Simulation summary

β-Si3N4 [P63/m], (0001) surface, 4.4 Å film / HSE06@PBE / calculated band gap: 2.60 eV; vs experiment: bulk Si3N4 (amorphous): band gap = 5.0 eV (298 K)
Li2ZnSi2O6 [P2] / PBE+D3 / calculated band gap: 4.05 eV